compound  system  theory  remark  ground-state Bader charge of C [e]  C Bader charge (core-hole state, incl. hole charge) [e]  number of electrons gained by the adsorbate on core-hole formation from Bader analysis, which overestimates the charge transfer  range of initial-state C 1s core-level shifts among like atoms (max − min) [eV]
a-SiO2 (4.1 Si-CH3/nm²)  C atom (in C11H20O2; bonded to 3 H and C; one of 6 alike) of reacted 2,2,6,6-tetramethyl-3,5-heptanedione (enol) (turned into C12H23O2 (with CH3 from the slab, on Si)), adsorption density 0.34 nm⁻²  r2SCAN on r2SCAN+rVV10 geometries  one small patch, and a learned potential made the glass; other products may be lower  -0.01  -1.09  0.09  0.55